First-principles data

formula, space group, system, method, electronic DOS in a window of about ±0.4 eV centered on the Fermi energy [states/eV per atom]
V2Al3, No. 12, "neutral Al-site vacancy (12-fold site), 30 atoms per supercell", DFT-LDA, 0.681
LaIr4B4, No. 86, -, rev-vdW-DF2, 0.344
SrCa3Rh, No. 2, -, r2SCAN meta-GGA, 0.656
AgSbSe3, No. 12, -, r2SCAN meta-GGA, 0.413